alpha-quartz SiO2 (P3221, No. 154), nitrogen substitutional on oxygen complexed with an interstitial lithium atom (N_O–Li_i), ground-state configuration in each charge state by HSE06 (remark: not checked against measurements) => minimum principal component of the elastic dipole tensor for q = 0 (positive = expansive) 0.7 eV, P2 (q = 0), elastic dipole tensor eigenvalue with P1 ≤ P2 ≤ P3 (positive for expansion) 1.8 eV, maximum eigenvalue of the elastic dipole tensor Pij for q = 0 (positive = expansive) 4.7 eV
rutile TiO2 (P42/mnm), Co on Ti's site, charge +1, spin 1, about C1 symmetry, nucleus: Co with 6 O at 1.81 to 1.92 Å, part of the defect, 1.81 Å from the atom with the most spin by PBEsol on HSE06 geometries (remark: transition-metal guests' couplings missed their lab check; this charge is never the stable one; the orbital term is left out, and may be large) => ⁵⁹Co Fermi contact coupling constant -79.0 MHz, ⁵⁹Co anisotropic HFCC T (A∥ = a_iso + 2T) -36.6 MHz
monoclinic ZrO2 (P21/c), C on O's site next to Ti on Zr's site, charge +1, spin 1/2, on the O site with 3 Zr at a mean 2.09 Å, about C1 symmetry, nucleus: O with 2 Zr at 2.01 to 2.03 Å and 1 Ti at 2.28 Å, 2.61 Å from the atom with the most spin by DD-PBE0 on HSE06 geometries (remark: this charge is never the stable one) => ¹⁷O hyperfine coupling (Axx + Ayy + Azz)/3 -9.60 MHz, anisotropic ¹⁷O hyperfine coupling constant b (A∥ = a + 2b) -4.87 MHz, ¹⁷O quadrupole coupling constant -0.50 MHz, Voronoi spin population of the atom 0.036 electrons
chlorinated monoclinic HfO2(-111), with 2.3 terminal Cl and 6.9 bridging Cl per nm², surface Cl atom (bonded to H and Hf; donating an H bond to Cl; 0.9 Å above the adsorbate-free surface's top heavy atom) beside reacted HF (split into F (on Hf) and H (on Cl)), coverage 0.76 per nm² by r²SCAN+rVV10 (remark: other products may be lower) => Cl-H bond distance 1.34 angstrom, Cl-Hf bond distance 3.05 angstrom, donated H-bond length (H···Cl) 1.99 angstrom
Co(CO)* dissociation to Co* + CO* on the Si-terminated (111) surface of CoSi2 with a precoverage of 16.1 Si per nm², simulation cell of 1.12 nm² in the surface plane by rev-vdW-DF2 (remark: this method missed its lab check on clean surfaces' barriers; the saddle has no imaginary mode on a rigid slab; the top lies below the separated reactants or products) => TS energy shift, covered minus clean surface, gas-referenced 0.89 eV
otherwise adsorbate-free Si(001)-(2×1), reaction CH3* → CH2* + H* (decomposition of an adsorbed fragment; the group's H moves to a surface Si atom that is bonded to its site, and its C atom bonds to a surface Si atom that is bonded to its site) at neighbouring atoms of two dimers in one row (Si-CH3 and Si-H), periodic cell with a 2.36 nm² cross section by transition-state theory on RPBE//r²SCAN+rVV10 (remark: r2SCAN+rVV10 missed its lab check on barriers; a state with two lone dangling bonds may have a lower, spin-polarized form) => base-10 logarithm of the rate constant in s⁻¹ for crossing the activation barrier at 400 °C -0.1, base-10 logarithm of the rate constant in s⁻¹ for crossing the activation barrier at 600 °C 2.9, base-10 logarithm of the rate constant in s⁻¹ for crossing the activation barrier at 800 °C 4.7, base-10 logarithm of the rate constant in s⁻¹ for crossing the activation barrier at 1000 °C 6.0
aniline adsorbed on hydroxylated α-Al2O3(0001), with 5.1 terminal OH and 5.1 bridging OH per nm², coverage 0.73 per nm², reacted: C6H8N (with H from the surface, unbound) by ωB97M-V//r²SCAN+rVV10 (remark: not checked against measurements; other products may be lower) => adsorption energy of the reacted state relative to the gas-phase molecule (negative if exothermic) -1.73 eV
O dangling bond backed by one Si near the amorphous SiO2/monolayer MoS2 interface, 3.4 Å into the a-SiO2 from interface 2 by TASK (remark: one site in one model; shallow levels aren't counted) => stable charge state with the Fermi level at the VBM of monolayer MoS2 0.00 e, stable charge state with the Fermi level at the conduction band minimum of monolayer MoS2 -1 e
β-Ga2O3, strontium substitutional on gallium (Sr_Ga), charge +1, spin 1, on the Ga site with 6 O at a mean 2.00 Å, about Cs symmetry, nucleus: Sr with 7 O at 2.25 to 2.87 Å, part of the defect, 2.39 Å from the atom with the most spin by PBEsol on HSE06 geometries (remark: a lower, rearranged state exists; the isotropic part lacks core polarization) => isotropic ⁸⁷Sr hyperfine coupling constant -1.91 MHz, axial part (A∥ − A_iso)/2 of the ⁸⁷Sr hyperfine interaction -2.63 MHz
clean Mo(110), band of the in-plane vibration of H bonded to three Mo (the higher in wavenumber of 2 such; one mode per cell) at the reacting site before the step Et* + H* → C2H6 (earlier: C2H6 dissociates at a bond to H), lateral cell size 1.1 nm² by r²SCAN+rVV10 (remark: not checked against measurements) => IR band intensity per simulation cell (electric field along the surface normal) 0.1 km/mol
Σ7(321)[-111] symmetric tilt GB of CsCl-type RuAl with P replacing Al, solute concentration per unit boundary area: 1.0 nm⁻² by r²SCAN + Landauer transport (remark: this method missed its lab check on pure metals' clean boundaries; may not be converged) => segregation-induced change in GB specific resistance -0.070 fΩ m², area-specific resistance 1.05 fΩ m², electron reflection coefficient R (mean) 58.9 %, Landauer conductance per unit cross-sectional area 0.5619 ×10¹⁵ S/m²
amorphous In2O3, O atom (bonded to 4 In at 2.09 to 2.30 Å), defect-free, quenched sample 5 by LAK on r²SCAN geometries (remark: such values missed their lab check; a learned potential made the glass) => ¹⁷O quadrupole coupling constant (C_Q) 1.42 MHz